DFT results

We ran PBE0-D3(BJ)/SMD//B3LYP-D4 on oxidation of the Si-Si bond of Si(SiH3)3-SiH3 (Si cluster model) by H2O2(aq) with F⁻(aq) (3 extra explicit H2O, preassociated etchant at 1 mol/L, multistep oxidation) (remark: this method missed its lab check; no saddle was found, so a constrained structure stands in for it) and found that its Gibbs energy of the first transition state relative to the separated reactants (Si-F forms and Si-Si breaks, 25 °C) is 69.4 kJ/mol.
When an In atom (neighbours O at 2.06, 2.17, 2.17, 2.22 and 2.23 Å; H at 1.92 Å; nearest metal In at 2.97 Å; 1.92 Å from the defect) at interstitial H (charge -1; as H on metal; nearest metals In at 1.9 Å, In at 2.0 Å, In at 2.2 Å, In at 3.0 Å and Zn at 3.3 Å) in amorphous In-Zn mixed oxide with a molar In-to-Zn ratio of 2:1 is calculated with LAK ΔSCF on r2SCAN geometries (remark: not checked against measurements; a learned potential made the glass; usually not the lowest form at this charge; includes a lasting rearrangement of the glass; without the cell's charged background, about 0.2 eV higher per unit of positive charge), the core-level In 3d binding-energy shift (relative to its element's mean in the defect-free film) is -0.07 eV.
When one impact of a neutral 50 eV Xe atom on fluorinated (-111)-oriented surface of monoclinic-phase HfO2 with fluorine at 18.3 atoms per square nanometre (vertical incidence, aimed 0.1 Å from the highest Hf, line passing 0.54 Å from an F at z = +1.8 Å and 0.10 Å from an Hf at z = 0 (z up from the top), slab 0 K, depth below the host's top atom, negative above) is calculated with r2SCAN molecular dynamics (remark: one trajectory, not a mean), the kinetic energy of the slab (at 346.9 fs) is 15.43 eV and the kinetic energy of the slab (at 512.1 fs) is 11.02 eV.
When the etch step CH3F(g) → CH3 (on 1 As) + F (on 1 Ga) (CH3F breaking its C-F bond) on (110) face of GaAs with no preadsorbed species (1.35 nm² supercell) is calculated with HSE06-D3(BJ)//r2SCAN+rVV10 (remark: not checked against measurements), the activation barrier (from the adsorbed state) is 0.81 eV, the transition-state energy (relative to the separated reactants) is 0.42 eV, the reverse barrier is 1.90 eV and the overall barrier (largest rise from any state to a later one) is 0.81 eV.